two-atom system of uncharged Sb and I in free space, zero of energy at infinitely separated atoms, lowest electronic state obtained; scalar-relativistic PBE0 (remark: not checked against measurements); interaction energy (0.8 Å apart): 777.2 eV; interaction energy (0.9 Å apart): 495.4 eV; interaction energy (1 Å apart): 316.5 eV; interaction energy (1.1 Å apart): 205.8 eV; interaction energy (1.2 Å apart): 136.9 eV; interaction energy (1.3 Å apart): 92.84 eV
two-atom system of uncharged P and Cr in free space, zero of energy at infinitely separated atoms, lowest electronic state obtained; scalar-relativistic LDA (remark: not checked against measurements); interaction energy (0.5 Å apart): 753.9 eV; interaction energy (0.6 Å apart): 443.6 eV; interaction energy (0.7 Å apart): 277.4 eV; interaction energy (0.8 Å apart): 168.5 eV; interaction energy (0.9 Å apart): 100.3 eV; interaction energy (1 Å apart): 60.01 eV
two-atom system of uncharged Cd and Ba in free space, zero of energy at infinitely separated atoms, lowest electronic state obtained; scalar-relativistic Hartree-Fock (remark: not checked against measurements); interaction energy (1.4 Å apart): 60.89 eV; interaction energy (1.5 Å apart): 43.09 eV; interaction energy (1.6 Å apart): 31.01 eV; interaction energy (1.8 Å apart): 16.82 eV; interaction energy (2 Å apart): 9.662 eV; interaction energy (2.2 Å apart): 5.858 eV
an isolated pair of neutral Cl and Bi atoms, lowest electronic state found, relative to the separate atoms; scalar-relativistic Hartree-Fock (remark: not checked against measurements; lacks spin-orbit coupling, which matters here); interaction energy (1 Å apart): 181.2 eV; interaction energy (1.1 Å apart): 122.6 eV; interaction energy (1.2 Å apart): 83.75 eV; interaction energy (1.3 Å apart): 57.05 eV; interaction energy (1.4 Å apart): 38.38 eV; interaction energy (1.5 Å apart): 25.29 eV
two-atom system of uncharged F and Br in free space, zero of energy at infinitely separated atoms, lowest electronic state obtained; scalar-relativistic LDA (remark: not checked against measurements); interaction energy (0.45 Å apart): 872.6 eV; interaction energy (0.5 Å apart): 645.0 eV; interaction energy (0.6 Å apart): 372.8 eV; interaction energy (0.7 Å apart): 219.7 eV; interaction energy (0.8 Å apart): 126.3 eV; interaction energy (0.9 Å apart): 70.92 eV
two-atom system of uncharged Cr and Xe in free space, zero of energy at infinitely separated atoms, lowest electronic state obtained; scalar-relativistic MP2 (remark: not checked against measurements); interaction energy (3.25 Å apart): 0.034 eV
two-atom system of uncharged Tc and Hg in free space, zero of energy at infinitely separated atoms, lowest electronic state obtained; scalar-relativistic ωB97M-V (remark: not checked against measurements); interaction energy (0.9 Å apart): 441.8 eV; interaction energy (1 Å apart): 273.9 eV; interaction energy (1.1 Å apart): 174.3 eV; interaction energy (1.2 Å apart): 113.5 eV; interaction energy (1.3 Å apart): 75.38 eV; interaction energy (1.4 Å apart): 50.87 eV
two-atom system of uncharged Se and Lu in free space, zero of energy at infinitely separated atoms, lowest electronic state obtained; scalar-relativistic r2SCAN (remark: not checked against measurements); interaction energy (0.35 Å apart): 8345.5 eV; interaction energy (0.4 Å apart): 5648.9 eV; interaction energy (0.45 Å apart): 3964.0 eV; interaction energy (0.5 Å apart): 2852.9 eV; interaction energy (0.6 Å apart): 1517.3 eV; interaction energy (0.7 Å apart): 834.6 eV
two-atom system of uncharged Ne and Ir in free space, zero of energy at infinitely separated atoms, lowest electronic state obtained; scalar-relativistic ωB97M-V (remark: not checked against measurements; lacks spin-orbit coupling, which matters here); interaction energy (0.9 Å apart): 133.3 eV; interaction energy (1 Å apart): 84.02 eV; interaction energy (1.1 Å apart): 52.78 eV; interaction energy (1.2 Å apart): 33.02 eV; interaction energy (1.3 Å apart): 20.69 eV; interaction energy (1.4 Å apart): 13.12 eV
two-atom system of uncharged Cs and Tl in free space, zero of energy at infinitely separated atoms, lowest electronic state obtained; scalar-relativistic PBE0 (remark: not checked against measurements; lacks spin-orbit coupling, which matters here); interaction energy (1.2 Å apart): 163.4 eV; interaction energy (1.3 Å apart): 110.2 eV; interaction energy (1.4 Å apart): 75.63 eV; interaction energy (1.5 Å apart): 52.64 eV; interaction energy (1.6 Å apart): 37.03 eV; interaction energy (1.8 Å apart): 18.69 eV
two-atom system of uncharged Cl and Ca in free space, zero of energy at infinitely separated atoms, lowest electronic state obtained; scalar-relativistic PBE0 (remark: not checked against measurements); interaction energy (0.45 Å apart): 1048.7 eV; interaction energy (0.5 Å apart): 792.2 eV; interaction energy (0.6 Å apart): 483.7 eV; interaction energy (0.7 Å apart): 316.4 eV; interaction energy (0.8 Å apart): 205.4 eV; interaction energy (0.9 Å apart): 130.8 eV
an isolated pair of neutral Ca and Zn atoms, lowest electronic state found, relative to the separate atoms; scalar-relativistic LDA (remark: not checked against measurements); interaction energy (1.8 Å apart): 5.022 eV; interaction energy (2 Å apart): 2.791 eV; interaction energy (2.2 Å apart): 1.578 eV; interaction energy (2.4 Å apart): 0.815 eV; interaction energy (2.6 Å apart): 0.265 eV; interaction energy (2.8 Å apart): -0.035 eV
two-atom system of uncharged C and Mn in free space, zero of energy at infinitely separated atoms, lowest electronic state obtained; scalar-relativistic ωB97M-V (remark: not checked against measurements); interaction energy (0.8 Å apart): 53.35 eV; interaction energy (0.9 Å apart): 28.40 eV; interaction energy (1 Å apart): 14.50 eV; interaction energy (1.1 Å apart): 6.617 eV; interaction energy (1.2 Å apart): 2.096 eV; interaction energy (1.3 Å apart): -0.396 eV
an isolated pair of neutral Mn and Cs atoms, lowest electronic state found, relative to the separate atoms; scalar-relativistic ωB97M-V (remark: not checked against measurements); interaction energy (0.3 Å apart): 8506.4 eV; interaction energy (0.35 Å apart): 5753.6 eV; interaction energy (0.4 Å apart): 4042.8 eV; interaction energy (0.45 Å apart): 2901.2 eV; interaction energy (0.5 Å apart): 2080.9 eV; interaction energy (0.6 Å apart): 1122.7 eV
two-atom system of uncharged Zn and Pb in free space, zero of energy at infinitely separated atoms, lowest electronic state obtained; scalar-relativistic CCSD(T) (remark: not checked against measurements; lacks spin-orbit coupling, which matters here); interaction energy (1.1 Å apart): 131.9 eV; interaction energy (1.2 Å apart): 83.45 eV; interaction energy (1.3 Å apart): 53.31 eV; interaction energy (1.4 Å apart): 34.31 eV; interaction energy (1.5 Å apart): 22.16 eV; interaction energy (1.6 Å apart): 14.29 eV
an isolated pair of neutral He and Zr atoms, lowest electronic state found, relative to the separate atoms; scalar-relativistic LDA (remark: not checked against measurements); interaction energy (0.3 Å apart): 723.6 eV; interaction energy (0.35 Å apart): 521.2 eV; interaction energy (0.4 Å apart): 381.9 eV; interaction energy (0.45 Å apart): 282.6 eV; interaction energy (0.5 Å apart): 211.3 eV; interaction energy (0.6 Å apart): 122.1 eV
two-atom system of uncharged Ne and Si in free space, zero of energy at infinitely separated atoms, lowest electronic state obtained; scalar-relativistic MP2 (remark: not checked against measurements); interaction energy (0.8 Å apart): 86.16 eV; interaction energy (0.9 Å apart): 50.51 eV; interaction energy (1 Å apart): 30.28 eV; interaction energy (1.1 Å apart): 18.64 eV; interaction energy (1.2 Å apart): 11.82 eV; interaction energy (1.3 Å apart): 7.740 eV
an isolated pair of neutral Ag and Ta atoms, lowest electronic state found, relative to the separate atoms; scalar-relativistic MP2 (remark: not checked against measurements); interaction energy (0.4 Å apart): 7710.3 eV; interaction energy (0.45 Å apart): 5324.0 eV; interaction energy (0.5 Å apart): 3751.1 eV; interaction energy (0.6 Å apart): 2012.3 eV; interaction energy (0.7 Å apart): 1146.7 eV; interaction energy (0.8 Å apart): 666.2 eV
two-atom system of uncharged Ba and Os in free space, zero of energy at infinitely separated atoms, lowest electronic state obtained; scalar-relativistic r2SCAN (remark: not checked against measurements); interaction energy (0.4 Å apart): 8875.8 eV; interaction energy (0.45 Å apart): 6171.2 eV; interaction energy (0.5 Å apart): 4445.0 eV; interaction energy (0.6 Å apart): 2457.1 eV; interaction energy (0.7 Å apart): 1411.4 eV; interaction energy (0.8 Å apart): 840.0 eV
two-atom system of uncharged Fe and Zr in free space, zero of energy at infinitely separated atoms, lowest electronic state obtained; scalar-relativistic LDA (remark: not checked against measurements); interaction energy (0.25 Å apart): 10567.2 eV; interaction energy (0.3 Å apart): 6938.3 eV; interaction energy (0.35 Å apart): 4607.4 eV; interaction energy (0.4 Å apart): 3200.0 eV; interaction energy (0.45 Å apart): 2293.0 eV; interaction energy (0.5 Å apart): 1671.1 eV
two-atom system of uncharged Ru and Tl in free space, zero of energy at infinitely separated atoms, lowest electronic state obtained; scalar-relativistic PBE0 (remark: not checked against measurements); interaction energy (0.9 Å apart): 458.2 eV; interaction energy (1 Å apart): 287.9 eV
two-atom system of uncharged P and As in free space, zero of energy at infinitely separated atoms, lowest electronic state obtained; scalar-relativistic Hartree-Fock (remark: not checked against measurements); interaction energy (1.8 Å apart): -0.395 eV; interaction energy (2 Å apart): -1.289 eV
two-atom system of uncharged Mg and Si in free space, zero of energy at infinitely separated atoms, lowest electronic state obtained; scalar-relativistic ωB97M-V (remark: not checked against measurements); interaction energy (1.4 Å apart): 13.06 eV; interaction energy (1.5 Å apart): 9.552 eV; interaction energy (1.6 Å apart): 6.634 eV; interaction energy (1.8 Å apart): 2.727 eV; interaction energy (2 Å apart): 0.636 eV; interaction energy (2.2 Å apart): -0.359 eV
two-atom system of uncharged C and Ca in free space, zero of energy at infinitely separated atoms, lowest electronic state obtained; scalar-relativistic MP2 (remark: not checked against measurements); interaction energy (0.1 Å apart): 8948.5 eV; interaction energy (0.125 Å apart): 6295.8 eV; interaction energy (0.15 Å apart): 4660.9 eV; interaction energy (0.2 Å apart): 2784.0 eV; interaction energy (0.25 Å apart): 1767.4 eV; interaction energy (0.3 Å apart): 1173.1 eV